Computed values

GeTe in R3m, rhombohedral, polar rhombohedral structure, in biaxial tension in (0001), equal strains in the plane, free along its normal; DFT (r2SCAN); lowest phonon frequency at 2% biaxial strain (small-supercell wavevectors, translational modes excluded, negative if imaginary): 1.58 THz
Ru in Fm-3m, cubic, in shear on (111) along [1-10], other stresses relaxed; DFT (r2SCAN); lowest phonon frequency on a small supercell's q-grid at shear strain γ = 7% (zone-center acoustic modes omitted, negative for an unstable mode): 2.22 THz
MoP in P-6m2, hexagonal, WC-type structure, in shear on (0001) along [2-1-10], other stresses relaxed; DFT (r2SCAN); lowest phonon frequency on a small supercell's q-grid at shear strain γ = 14% (zone-center acoustic modes omitted, negative for an unstable mode): 3.70 THz; lowest phonon frequency on a small supercell's q-grid at shear strain γ = 21% (zone-center acoustic modes omitted, negative for an unstable mode): 1.93 THz
Pd2Si in P-62m, hexagonal, Fe2P-type structure, in tension along [2-1-10], other stresses relaxed; DFT (r2SCAN); lowest vibrational frequency of a small supercell strained 13.8% in tension (rigid translations removed, imaginary shown as negative): 0.88 THz
HfB2 in P6/mmm, hexagonal, AlB2-type structure, in tension along [0001], other stresses relaxed; DFT (r2SCAN); lowest vibrational frequency of a small supercell strained 25% in tension (rigid translations removed, imaginary shown as negative): 1.75 THz